Q: What does HSE06 at r2SCAN's lattice give for H in an interstitial position adjacent to a B dopant on an Al site in wurtzite AlN (P6$_3$mc) (charge +1, Cs symmetry, local vibrational mode: the 2nd highest of 3)?
A: The harm. freq. is 996 cm-1.

Q: What does r2SCAN give for GaN (wurtzite), Sr content 8.33% and Zr content 8.33% of cation sites (fully relaxed, one Ga$_{40}$Sr$_4$Zr$_4$N$_{48}$ SQS, uniform switching through the layered hexagonal (P6_3/mmc) structure) (remark: not checked against measurements)?
A: The polarization reversal barrier is 389.2 meV per formula unit, the ΔE(reversed − initial), same dopant site occupancy is 20.3 meV per formula unit and the spontaneous polarization P$_s$ (half the switched charge along c) is 122.4 μC cm⁻².

Task: estimate the r2SCAN with HSE06 band edges + a polaron self-interaction correction result for an Y dopant on a Zr site in polar orthorhombic ZrO$_2$ (remark: the carriers may be the host's own; a charge may not be stable; less sure for a partly filled d or f shell; the host's gap may be too narrow; the carriers probably lie mostly on the host's atoms; this method missed its lab check).
Answer: (+/0) level relative to the valence band maximum 0.67 eV and (+/0) level's depth below the conduction band minimum 4.83 eV

Q: What does r2SCAN-D4/SMD//B3LYP-D4 give for NH$_3$-assisted hydrolysis of the Ge–Si bond in the SiGe cluster model Ge(SiH$_3$)(OH)$_2$-SiH$_3$ in aqueous solution (3 extra explicit H2O, [etchant] = 1 M, associative pathway) (remark: this method missed its lab check; the change with temperature is unreliable; ωB97M-V's barriers for Ge and SiGe are far above those from measured etch rates)?
A: The log10 of the Eyring rate constant per bond (s⁻¹) at 80 °C and 1 M etchant is -3.6.